amorphous InGaZnO4, O atom (bonded to 1 In, 1 Ga and 1 Zn at 1.90 to 2.11 Å), undefected host, quenched structure no. 4 | DFT (r2SCAN) (remark: such values missed their lab check; a learned potential made the glass) | ¹⁷O quadrupole coupling C_Q (eQV_zz/h) 4.89 MHz | quadrupolar asymmetry parameter η_Q 0.44
Pca2_1 ZrO2 with 12.5 cat.% Y filling consecutive cation layers one by one along the a axis and compensating V_O on 3.12% of O sites, zero external stress, Zr28Y4O62 periodic cell, one domain, index 1 for the long axis and 3 for the polar axis, pointing along P relative to fluorite | r2SCAN+rVV10 (remark: not checked against measurements; the polar phase is strongly distorted) | piezoelectric charge constant d33 -1.7 pm/V | piezoelectric charge constant d31 1.9 pm/V | piezoelectric charge constant d32 -2.3 pm/V | piezoelectric charge constant d15 3.3 pm/V | piezoelectric charge constant d24 21.0 pm/V | film piezoelectric modulus d33,f under substrate clamping, along c -1.95 pm/V